Calculated properties

## Cs₃NaTi₂Cl₉ in C2/m, #12
r2SCAN+U+rVV10 results
n(Cs 5p) per atom summed over filled states: 6.0
centre of gravity of the occupied Cs 5p states with respect to the Fermi energy: -8.54 eV
n(Ti 3d) per atom summed over filled states: 2.5
centre of gravity of the occupied Ti 3d states with respect to the Fermi energy: -2.68 eV
n(Cl 3p) per atom summed over filled states: 5.6
centre of gravity of the occupied Cl 3p states with respect to the Fermi energy: -4.10 eV

## NbCoGa in P6₃/mmc, #194
DFT-r2SCAN results
n(Nb 4d) per atom summed over filled states: 4.3
centre of gravity of the occupied Nb 4d states with respect to the Fermi energy: -2.62 eV
n(Co 3d) per atom summed over filled states: 7.8
centre of gravity of the occupied Co 3d states with respect to the Fermi energy: -2.13 eV
n(Ga 4s) per atom summed over filled states: 1.1
centre of gravity of the occupied Ga 4s states with respect to the Fermi energy: -7.38 eV

## PdSn₂Cl₆ in P2₁/c, #14
r2SCAN+rVV10 results
n(Pd 4d) per atom summed over filled states: 8.8
centre of gravity of the occupied Pd 4d states with respect to the top of the valence band: -1.88 eV
n(Sn 5s) per atom summed over filled states: 1.9
centre of gravity of the occupied Sn 5s states with respect to the top of the valence band: -4.50 eV
n(Sn 5p) per atom summed over filled states: 1.3
n(Cl 3p) per atom summed over filled states: 5.4

## inverse weberite MnFeF₅·2H₂O
r2SCAN+U results
n(Mn 3d) per atom summed over filled states: 5.1
centre of gravity of the occupied Mn 3d states with respect to the top of the valence band: -1.72 eV
n(Fe 3d) per atom summed over filled states: 5.5
centre of gravity of the occupied Fe 3d states with respect to the top of the valence band: -6.98 eV
n(O 2p) per atom summed over filled states: 5.1
centre of gravity of the occupied O 2p states with respect to the top of the valence band: -4.79 eV

## TlCo(SO₄)₂ in C2/m, #12
r2SCAN+U results
n(S 3p) per atom summed over filled states: 1.2
centre of gravity of the occupied S 3p states with respect to the top of the valence band: -6.16 eV
n(O 2p) per atom summed over filled states: 4.9
centre of gravity of the occupied O 2p states with respect to the top of the valence band: -2.98 eV

## La₂Pd₃CuSi₄ in P4̄m2, #115
DFT-r2SCAN results
n(Cu 3d) per atom summed over filled states: 9.7
centre of gravity of the occupied Cu 3d states with respect to the Fermi energy: -3.26 eV
n(Si 3p) per atom summed over filled states: 2.9
centre of gravity of the occupied Si 3p states with respect to the Fermi energy: -3.18 eV

## Co2ZnGe in Fm-3m
DFT-r2SCAN results
n(Ge 4p) per atom summed over filled states: 3.4
centre of gravity of the occupied Ge 4p states with respect to the Fermi energy: -4.88 eV

## Y₁₀Ga₃Sb₃ in P6̄2m, #189
DFT-r2SCAN results
n(Sb 5s) per atom summed over filled states: 1.5
centre of gravity of the occupied Sb 5s states with respect to the Fermi energy: -9.97 eV
n(Sb 5p) per atom summed over filled states: 3.8
centre of gravity of the occupied Sb 5p states with respect to the Fermi energy: -3.19 eV

## Rb₂NpTa₃O₁₂ in R3̄m, #166
DFT-r2SCAN results
n(Rb 4p) per atom summed over filled states: 6.0
centre of gravity of the occupied Rb 4p states with respect to the top of the valence band: -9.24 eV
n(Np 6d) per atom summed over filled states: 1.7
centre of gravity of the occupied Np 6d states with respect to the top of the valence band: -3.74 eV
n(Np 5f) per atom summed over filled states: 3.5
centre of gravity of the occupied Np 5f states with respect to the top of the valence band: -2.44 eV

## BaMn2AsN2 in P-1
DFT-r2SCAN results
n(As 4p) per atom summed over filled states: 4.0
centre of gravity of the occupied As 4p states with respect to the Fermi energy: -3.16 eV
n(N 2p) per atom summed over filled states: 4.1
centre of gravity of the occupied N 2p states with respect to the Fermi energy: -4.05 eV

## K₂USnTe₄ in P2/m, #10
r2SCAN+rVV10 results
n(K 3p) per atom summed over filled states: 6.0
centre of gravity of the occupied K 3p states with respect to the top of the valence band: -14.15 eV
n(U 6d) per atom summed over filled states: 2.4
n(U 5f) per atom summed over filled states: 2.9
centre of gravity of the occupied U 5f states with respect to the top of the valence band: -0.69 eV
n(Sn 5s) per atom summed over filled states: 1.9

## CaScPd₂As₂ in P6₃/mmc, #194
DFT-r2SCAN results
n(As 4p) per atom summed over filled states: 4.1
centre of gravity of the occupied As 4p states with respect to the Fermi energy: -3.51 eV

## La₄CoZn₂ in P2₁/m, #11
DFT-r2SCAN results
n(La 5d) per atom summed over filled states: 2.5
centre of gravity of the occupied La 5d states with respect to the Fermi energy: -1.45 eV
n(La 4f) per atom summed over filled states: 0.2
centre of gravity of the occupied La 4f states with respect to the Fermi energy: -1.22 eV
n(Co 3d) per atom summed over filled states: 7.9
centre of gravity of the occupied Co 3d states with respect to the Fermi energy: -1.79 eV

## C₁₆H₁₃BrN₂O₅Pd in P1̄, #2
r2SCAN+rVV10 results
n(C 2p) per atom summed over filled states: 2.5
centre of gravity of the occupied C 2p states with respect to the top of the valence band: -5.59 eV
n(O 2p) per atom summed over filled states: 4.1
centre of gravity of the occupied O 2p states with respect to the top of the valence band: -5.45 eV
n(Br 4p) per atom summed over filled states: 5.6
centre of gravity of the occupied Br 4p states with respect to the top of the valence band: -0.96 eV

## AcMnGeO5 in C2/c
r2SCAN+U results
n(Ge 4s) per atom summed over filled states: 0.5
centre of gravity of the occupied Ge 4s states with respect to the top of the valence band: -7.25 eV
n(Ge 4p) per atom summed over filled states: 0.9
centre of gravity of the occupied Ge 4p states with respect to the top of the valence band: -4.28 eV
n(O 2p) per atom summed over filled states: 4.9
centre of gravity of the occupied O 2p states with respect to the top of the valence band: -2.60 eV

## Fr2Pt3Te4 in Fmmm
r2SCAN+rVV10 results
n(Pt 5d) per atom summed over filled states: 9.1
centre of gravity of the occupied Pt 5d states with respect to the top of the valence band: -2.61 eV
n(Te 5s) per atom summed over filled states: 1.8
centre of gravity of the occupied Te 5s states with respect to the top of the valence band: -11.45 eV
n(Te 5p) per atom summed over filled states: 4.4
centre of gravity of the occupied Te 5p states with respect to the top of the valence band: -2.99 eV

## Zr₂Pt₂InSb in I4̄2d, #122
DFT-r2SCAN results
n(In 5p) per atom summed over filled states: 2.5
centre of gravity of the occupied In 5p states with respect to the top of the valence band: -2.12 eV
n(Sb 5s) per atom summed over filled states: 1.6
centre of gravity of the occupied Sb 5s states with respect to the top of the valence band: -10.04 eV
n(Sb 5p) per atom summed over filled states: 3.6
centre of gravity of the occupied Sb 5p states with respect to the top of the valence band: -3.51 eV

## SrCuAuP in P4/nmm, #129
DFT-r2SCAN results
n(Cu 3d) per atom summed over filled states: 9.7
centre of gravity of the occupied Cu 3d states with respect to the Fermi energy: -3.09 eV
n(Au 5d) per atom summed over filled states: 9.8
centre of gravity of the occupied Au 5d states with respect to the Fermi energy: -4.31 eV
n(P 3p) per atom summed over filled states: 4.5
centre of gravity of the occupied P 3p states with respect to the Fermi energy: -2.94 eV

## NiSn in P63/mmc
DFT-r2SCAN results
n(Ni 3d) per atom summed over filled states: 8.9
centre of gravity of the occupied Ni 3d states with respect to the Fermi energy: -2.01 eV
n(Sn 5s) per atom summed over filled states: 1.5
centre of gravity of the occupied Sn 5s states with respect to the Fermi energy: -7.44 eV
n(Sn 5p) per atom summed over filled states: 2.7
centre of gravity of the occupied Sn 5p states with respect to the Fermi energy: -3.36 eV

## CaLa₅Ga₆ in Cmmm, #65
DFT-r2SCAN results
n(La 5d) per atom summed over filled states: 2.2
centre of gravity of the occupied La 5d states with respect to the Fermi energy: -1.94 eV
n(La 4f) per atom summed over filled states: 0.2
centre of gravity of the occupied La 4f states with respect to the Fermi energy: -0.99 eV
n(Ga 4s) per atom summed over filled states: 1.3
centre of gravity of the occupied Ga 4s states with respect to the Fermi energy: -5.86 eV

## Rb₂Ca₂UO₆ in C2/m, #12
DFT-r2SCAN results
n(O 2p) per atom summed over filled states: 4.9
centre of gravity of the occupied O 2p states with respect to the top of the valence band: -1.48 eV

## MnPd₂As in Fm3̄m, #225
DFT-r2SCAN results
n(As 4p) per atom summed over filled states: 3.7
centre of gravity of the occupied As 4p states with respect to the Fermi energy: -4.44 eV

## Cs₂PdWSe₄ in Fddd, #70
r2SCAN+rVV10 results
n(Se 4p) per atom summed over filled states: 4.6
centre of gravity of the occupied Se 4p states with respect to the top of the valence band: -3.10 eV

## NaScGeTe₃ in P2₁/m, #11
r2SCAN+rVV10 results
n(Sc 3d) per atom summed over filled states: 1.7
centre of gravity of the occupied Sc 3d states with respect to the top of the valence band: -2.37 eV
n(Ge 4s) per atom summed over filled states: 1.7
centre of gravity of the occupied Ge 4s states with respect to the top of the valence band: -7.89 eV
n(Ge 4p) per atom summed over filled states: 2.4
n(Te 5s) per atom summed over filled states: 1.8

## C₁₃H₁₅AlN₂ in P1̄, #2
r2SCAN+rVV10 results
n(C 2p) per atom summed over filled states: 2.9
centre of gravity of the occupied C 2p states with respect to the top of the valence band: -5.01 eV

## La₆Mg₂₃As in Fm3̄m, #225
DFT-r2SCAN results
n(As 4p) per atom summed over filled states: 3.7
centre of gravity of the occupied As 4p states with respect to the Fermi energy: -2.55 eV

## Nb₂VB₆ in P6/mmm, #191
DFT-r2SCAN results
n(Nb 4d) per atom summed over filled states: 4.1
centre of gravity of the occupied Nb 4d states with respect to the Fermi energy: -4.57 eV
n(V 3d) per atom summed over filled states: 3.9
centre of gravity of the occupied V 3d states with respect to the Fermi energy: -3.37 eV
n(B 2p) per atom summed over filled states: 2.5
centre of gravity of the occupied B 2p states with respect to the Fermi energy: -6.25 eV

## Pd(NO₃)₂·2H₂O in P2₁/c, #14
r2SCAN+rVV10 results
n(O 2p) per atom summed over filled states: 4.6
centre of gravity of the occupied O 2p states with respect to the top of the valence band: -4.61 eV

## HfZrTiIn in P4/nmm, #129
DFT-r2SCAN results
n(Hf 5d) per atom summed over filled states: 3.0
centre of gravity of the occupied Hf 5d states with respect to the Fermi energy: -1.53 eV
n(Zr 4d) per atom summed over filled states: 3.2
centre of gravity of the occupied Zr 4d states with respect to the Fermi energy: -1.54 eV
n(Ti 3d) per atom summed over filled states: 2.8
centre of gravity of the occupied Ti 3d states with respect to the Fermi energy: -1.07 eV

## La₂Rh₃GaGe₄ in P4̄m2, #115
DFT-r2SCAN results
n(Ge 4p) per atom summed over filled states: 2.7
centre of gravity of the occupied Ge 4p states with respect to the Fermi energy: -3.30 eV

## ZrTiAsP in P63mc
DFT-r2SCAN results
n(Zr 4d) per atom summed over filled states: 3.1
centre of gravity of the occupied Zr 4d states with respect to the Fermi energy: -3.04 eV
n(Ti 3d) per atom summed over filled states: 2.9
centre of gravity of the occupied Ti 3d states with respect to the Fermi energy: -2.53 eV
n(As 4s) per atom summed over filled states: 1.6
centre of gravity of the occupied As 4s states with respect to the Fermi energy: -11.24 eV

## V12Al3Sb in Pmmm
DFT-r2SCAN results
n(V 3d) per atom summed over filled states: 4.0
centre of gravity of the occupied V 3d states with respect to the Fermi energy: -1.41 eV
n(Al 3p) per atom summed over filled states: 2.6
centre of gravity of the occupied Al 3p states with respect to the Fermi energy: -2.56 eV
n(Sb 5s) per atom summed over filled states: 1.4
centre of gravity of the occupied Sb 5s states with respect to the Fermi energy: -10.97 eV